Simulation summary

According to r²SCAN+rVV10, YGaI [P-3m1] has a quasi-static Q_LSPR (−ε_1/ε_2) at 633 nm of 0.00, an optical reflectivity at a wavelength of 633 nm of 46 %, an absolute reflectance anisotropy between polarizations at 633 nm of 21 points and a visible light transmittance of a film 10 nm thick of 37 %.
According to r2SCAN, Cs2NbO6Sb [No. 11] (temperature: 300) has a κ_L along the highest-κ direction at 300 K (r2SCAN, BTE) of 2.02 W/m-K, a lattice contribution to the thermal conductivity along the least conducting axis at 300 K, calculated by solving the BTE with the r²SCAN functional of 0.54 W/m-K, a ratio of largest to smallest principal lattice thermal conductivity at 300 K from the phonon Boltzmann equation at the r²SCAN level of 3.72, an average LTC at 300 K excluding isotope scattering, from r2SCAN Boltzmann transport calculations of 1.13 W/m-K, a r2SCAN BTE mode-averaged phonon linewidth normalized by frequency at 300 K of 3.6 % and a Wigner coherence term as a fraction of the total lattice thermal conductivity at 300 K (r2SCAN, Boltzmann transport) of 19 %.
At the r2SCAN level, Rb2NbO2(AsO4) [C2221] shows an E_form of -2.22 eV atom⁻¹.
At the r²SCAN+rVV10 level, HI [P213] shows an electric field gradient V_zz at the I site of 96.40 10²¹ V/m², an I quadrupolar asymmetry parameter η_Q of 0.00 and a ¹²⁷I NQR frequency ν_2 (±3/2 ↔ ±5/2) of 481.1 MHz.
At the r²SCAN+D4 level, Cl4Te4Zn [No. 82] shows a computed band gap of 0.88 eV.
According to r²SCAN+rVV10, Cs3Cu3P2 [No. 166] has a net magnetization of 0.00 Bohr magnetons per atom.
At the HSE06 level, C2LiN4Sc [No. 12] (remark: without LO-TO splitting) shows an ω_max(Γ) of 2122 1/cm.
According to r²SCAN+rVV10, B2BeCN4 [No. 8] has a conduction-band density of states effective mass of 1.33 m0, a lightest principal electron mass of 0.49 m0, a maximum directional electron effective mass of 3.16 m0, a CB to CB+1 separation ΔE at the CBM k-point of 2.09 eV, a density of states effective mass of holes m_dh of 4.92 m0 and a hole effective mass in the lightest direction of 0.79 m0.
At the HSE06 level, CrMgMoO4 [No. 44] shows a net magnetization of 0.00 Bohr magnetons per atom.
At the r2SCAN level, CaPd2Sn [No. 225] shows a solar-weighted absorptance of a planar surface of 36 %, a quasi-static Q_LSPR (−ε_1/ε_2) at 633 nm of 0.05, an optical reflectivity at a wavelength of 633 nm of 55 % and a visible light transmittance of a film 10 nm thick of 37 %.
At the a relaxation time of 10 fs in r²SCAN with spin-orbit coupling level, O4PtU [No. 12] (temperature: 600, doping: 20) shows a peak thermoelectric power factor (PF) for electrons at 600 K with a constant relaxation time of 10 fs of 13.3 μW/(cm K²) and a p-type power factor maximised over carrier concentration at 600 K for a 10 fs scattering time of 45.1 μW/(cm K²).
At the r2SCAN level, D023 hafnium trialuminide [No. 139] shows a r2SCAN electron-phonon resistivity at 300 K in the lowest-resistivity direction of 9.18 μΩ cm, a resistivity anisotropy ρ_max/ρ_min (r2SCAN) of 2.05, an electron-phonon resistivity at 77 K in the Ziman approximation of 1.20 μΩ cm, a r2SCAN phonon-limited TCR at 300 K of 0.393 % per K, a r2SCAN Drude scattering time τ at 300 K of 20.2 fs and a Drude plasma frequency calculated with r2SCAN of 4.68 eV.
At the r2SCAN level, TlC4N3 (thallium tricyanomethanide) [No. 2] shows an E_form of 0.38 eV atom⁻¹.
At the r2SCAN level, BaMgSe2 [No. 36] shows an ion-clamped dielectric constant of 4.57.
According to r²SCAN+rVV10, K2Be2O3 [I213] has an E_form of -2.26 eV atom⁻¹.
At the r2SCAN level, wurtzite boron arsenide (temperature: 300) shows a κ_L along the highest-κ direction at 300 K (r2SCAN, BTE) of 1167.5 W/m-K, an average LTC at 300 K excluding isotope scattering, from r2SCAN Boltzmann transport calculations of 1238.0 W/m-K, a four-phonon contribution to the total scattering rate of heat-carrying phonons at 300 K (BTE, r2SCAN) of 25 %, a phonon MFP at 50% of cumulative κ_L at 300 K from the Boltzmann transport equation with r2SCAN of 1047.7 nm, a BTE-calculated LTC along the a axis at 300 K using r2SCAN of 1167.5 W/m-K and a phonon thermal conductivity along b at 300 K from r²SCAN Boltzmann transport calculations of 1167.5 W/m-K. As measured, BAs (zincblende, F-43m) has a thermal conductivity of 1200 W/(m K) (single crystal, two-step CVT growth).